DFT results

Within PBEsol + Boltzmann transport with a constant mean free path, YBi2Cu2O4Se2 (I4/mmm) (crystal structure from r2SCAN) (remark: the same calculation in r2SCAN missed its lab check; so anisotropic that a polycrystal's value can lie far from the mean) is found to have a weak-field ordinary Hall coefficient at 295 K with the magnetic field along the a axis of -16.8 ×10⁻¹⁰ m³/C, an ordinary weak-field Hall coefficient at 295 K with the field along the c axis (negative for electron-like carriers) of 7.86 ×10⁻¹⁰ m³/C and an orientationally averaged weak-field ordinary Hall coefficient at 295 K of -8.58 ×10⁻¹⁰ m³/C. RuAl2 (I4/mmm) was studied in r²SCAN + Boltzmann transport with electron-phonon scattering (remark: this method missed its lab check on Hall coefficients for a constant mean free path; its Fermi surface is small, so slight doping could change this greatly; it has a gap, or nearly one, in some functional, so may be no metal), where its weak-field ordinary Hall coefficient at 295 K with the magnetic field along the a axis equals 1270 ×10⁻¹⁰ m³/C, its ordinary weak-field Hall coefficient at 295 K with the field along the c axis (negative for electron-like carriers) equals 1030 ×10⁻¹⁰ m³/C, its orientationally averaged weak-field ordinary Hall coefficient at 295 K equals 1190 ×10⁻¹⁰ m³/C and its Hall mobility μH limited by electron-phonon scattering (T = 295 K, from orientationally averaged quantities) equals 1400 cm²/Vs. LuPd2Si2 (I4/mmm) (r2SCAN structure) was studied in HSE06 + Boltzmann transport with a constant mean free path (remark: the same calculation in r2SCAN missed its lab check), where its weak-field ordinary Hall coefficient at 295 K with the magnetic field along the a axis equals 1.38 ×10⁻¹⁰ m³/C, its ordinary weak-field Hall coefficient at 295 K with the field along the c axis (negative for electron-like carriers) equals -0.987 ×10⁻¹⁰ m³/C and its orientationally averaged weak-field ordinary Hall coefficient at 295 K equals 0.588 ×10⁻¹⁰ m³/C. Within r²SCAN + spin-orbit coupling + Boltzmann transport with a constant mean free path, TaOsTe4 (Pmn2_1) (r²SCAN geometry, a < b < c setting) (remark: the same calculation in r2SCAN missed its lab check; without dispersion, so weakly bound layers or chains may lie too far apart; so anisotropic that a polycrystal's value can lie far from the mean) is found to have a weak-field ordinary Hall coefficient at 295 K with the magnetic field along the a axis of -7.89 ×10⁻¹⁰ m³/C, an ordinary RH at 295 K (H ∥ b, low-field limit, negative if electron-like) of 25.0 ×10⁻¹⁰ m³/C, an ordinary weak-field Hall coefficient at 295 K with the field along the c axis (negative for electron-like carriers) of 4.64 ×10⁻¹⁰ m³/C and an orientationally averaged weak-field ordinary Hall coefficient at 295 K of 7.24 ×10⁻¹⁰ m³/C.